DFT results

Compound, Case, Functional, Remark, Result
Br migration in bulk fcc Rh, -, r²SCAN, this method missed its lab check, "activation energy of diffusion, E_a, with any defect formation energy included 2.88 eV"
Cl migration along the N-terminated Rh(111)/TiN(111) coincidence interface, "periodic interface cell with 16:13 surface cells, 13.9° between the lattices, TiN strain -0.4% × -0.4%", GGA-PBEsol, the same calculation in r2SCAN missed its lab check; an idealized interface, "[-101] diffusion activation energy, migration plus any defect formation 2.23 eV; [1-21] diffusion activation energy, migration plus any defect formation 2.23 eV; minimum activation energy over directions, referenced to bulk diffusion -0.94 eV; minimum Q_gb plus segregation energy, relative to lattice diffusion -2.28 eV"
migration of P atoms along the symmetric Σ7 [-111] tilt grain boundary on the (321) plane in fcc Ir, -, GGA-PBEsol, the same calculation in r2SCAN missed its lab check, "[-111] diffusion activation energy, migration plus any defect formation 1.94 eV; [1-45] diffusion activation energy, migration plus any defect formation 2.62 eV; minimum activation energy over directions, referenced to bulk diffusion -0.65 eV; minimum Q_gb plus segregation energy, relative to lattice diffusion -2.59 eV"
Mg diffusion along the Σ11 (113)[1-10] symmetric tilt grain boundary in fcc Al, -, r²SCAN, this method missed its lab check, "[1-10] diffusion activation energy, migration plus any defect formation 1.12 eV; [33-2] diffusion activation energy, migration plus any defect formation 1.51 eV; minimum activation energy over directions, referenced to bulk diffusion -0.32 eV; minimum Q_gb plus segregation energy, relative to lattice diffusion -0.46 eV"
interphase-boundary diffusion of Zr along the coincidence-matched Cu(111)/Ru(0001) interface, "13:12 surface cells in registry, relative rotation 16.1°, ruthenium strained by -2.7% and -2.7%", GGA-PBEsol, the same calculation in r2SCAN missed its lab check; an idealized interface, "[-101] diffusion activation energy, migration plus any defect formation 1.72 eV; [1-21] diffusion activation energy, migration plus any defect formation 1.72 eV; minimum activation energy over directions, referenced to bulk diffusion 0.05 eV; minimum Q_gb plus segregation energy, relative to lattice diffusion -1.00 eV"
migration of O atoms along the symmetric Σ7 [-111] tilt grain boundary on the (321) plane in fcc Au, -, RPBE, the same calculation in r2SCAN missed its lab check, "[-111] diffusion activation energy, migration plus any defect formation 0.32 eV; [1-45] diffusion activation energy, migration plus any defect formation 0.38 eV; minimum activation energy over directions, referenced to bulk diffusion -0.24 eV; minimum Q_gb plus segregation energy, relative to lattice diffusion -0.56 eV"
intergranular diffusion of F along the Σ13 (510)[001] symmetric tilt grain boundary of bcc Mo, -, GGA-PBEsol, the same calculation in r2SCAN missed its lab check, "[001] diffusion activation energy, migration plus any defect formation 0.48 eV; [1-50] diffusion activation energy, migration plus any defect formation 2.81 eV; minimum activation energy over directions, referenced to bulk diffusion -0.17 eV; minimum Q_gb plus segregation energy, relative to lattice diffusion -2.98 eV"
C diffusion along the Σ5 (001) twist GB in fcc Cu, -, GGA-PBEsol, the same calculation in r2SCAN missed its lab check; may depend on the cell's width, "[-130] diffusion activation energy, migration plus any defect formation 0.74 eV; minimum activation energy over directions, referenced to bulk diffusion -0.46 eV; minimum Q_gb plus segregation energy, relative to lattice diffusion -1.37 eV"
Mo migration along the Ti-terminated Ir(111)/TiN(111) coincidence interface, "periodic interface cell with 16:13 surface cells, 13.9° between the lattices, TiN strain 0.8% × 0.8%", GGA-PBEsol, "the same calculation in r2SCAN missed its lab check; an idealized interface; metastable, as the host can rebuild around the defect", "[-101] diffusion activation energy, migration plus any defect formation 4.48 eV; [1-21] diffusion activation energy, migration plus any defect formation 4.48 eV; minimum activation energy over directions, referenced to bulk diffusion -0.48 eV; minimum Q_gb plus segregation energy, relative to lattice diffusion -0.31 eV"
In diffusion along the Σ7 (21-30)[0001] symmetric tilt grain boundary in hcp Ru, -, r²SCAN, this method missed its lab check; may depend on the cell's width, "[4-510] diffusion activation energy, migration plus any defect formation 4.54 eV; minimum activation energy over directions, referenced to bulk diffusion -1.24 eV; minimum Q_gb plus segregation energy, relative to lattice diffusion -3.05 eV"